Simulation summary

With r²SCAN ΔSCF on r²SCAN+rVV10 geometries, we obtain for a surface Ti atom (bonded to 4 O and F, and to I of the adsorbate; 1.7 Å below the adsorbate-free surface's top heavy atom) beside reacted SiH2I2 (split into FH2ISi (with F from the slab, with no bond to the surface) and I (on Ti)) on fluorinated anatase TiO2(101), with 5.2 terminal F and 5.2 bridging F per nm² (coverage 0.86 per nm²) (remark: its lab check passed, but had no case like this; other products may be lower; less sure for a transition metal in a compound) an initial-state contribution to the substrate-referenced titanium 2p3/2 binding-energy shift of -0.25 eV.